At the r2SCAN on r2SCAN+rVV10 geometries level, an F atom (bonded to H, and to Zr of the surface; donating an H bond to O) of intact adsorbed HF on hydroxylated monoclinic ZrO2 (-111) facet with 4.5 μ-OH groups per nm² (surface coverage 0.75 nm⁻²) (remark: at best metastable, as a reacted form is lower) shows a ground-state QTAIM charge of F of -0.79 e, a Bader charge of F with the core hole (hole charge included) of -0.01 e and an extra electrons in the adsorbate's Bader volumes with the core hole relative to the ground state (overestimate of charge transfer) of 0.22.

According to r2SCAN on r2SCAN+rVV10 geometries, an F atom (bonded to Ta; one of 3 alike) of intact adsorbed TaF5 on amorphous HfO2 with 6.7 OH per nm² (coverage 0.84 per nm²) (remark: one small patch, and a learned potential made the glass) has a ground-state QTAIM charge of F of -0.62 e, a Bader charge of F with the core hole (hole charge included) of 0.06 e, an extra electrons in the adsorbate's Bader volumes with the core hole relative to the ground state (overestimate of charge transfer) of 0.26 and a spread of the F 1s initial-state shifts across like atoms (highest minus lowest) of 0.32 eV.

According to r2SCAN on r2SCAN+rVV10 geometries, an F atom (in F5W; bonded to W) of the adsorbed product of the step O-H* + WF6 → O-WF5* + HF on hydroxylated wurtzite ZnO(10-10), with 3.0 terminal OH, 3.0 bridging OH and 3.0 H2O per nm² of surface (surface coverage 0.75 nm⁻²) (remark: the product may have lower forms; less sure, as electrons probably drifted into a level that the hole pulls down) has a Bader charge of F with the core hole (hole charge included) of 0.05 e and an extra electrons in the adsorbate's Bader volumes with the core hole relative to the ground state (overestimate of charge transfer) of 0.29.